When outward diffusion of N at the Si/Ti-terminated C54-TiSi2(131) surface (axes a < b < c, the most weakly bound atom of an adsorbed layer of 9.5 N atoms/nm² (7 per cell), with the others left on the surface, from its most stable site 2.15 to 4.3 Å deep to that up to 2.15 Å deep) is calculated with rev-vdW-DF2 (remark: not checked against measurements; the layer reconstructs the surface, and other reconstructions may be lower; not the effective barrier, as the route passes a lower minimum that would trap the atom), the energy of the saddle point relative to the starting site, without zero-point energy is 0.13 eV.